Simulation summary

monoclinic strontium beryllium oxide (SrBe$_4$O$_5$) in #5 by r2SCAN => calculated band gap 4.94 eV
monoclinic Lu$_4$N$_{16}$Na$_2$OSi$_9$ in #8 by r2SCAN => calculated band gap 2.83 eV
orthorhombic BiCu$_2$SbSe$_4$ in #31 by HSE06 => calculated band gap 1.12 eV
triclinic GaNbO$_{48}$Si$_{22}$ in #1 by HSE06 => calculated band gap 5.75 eV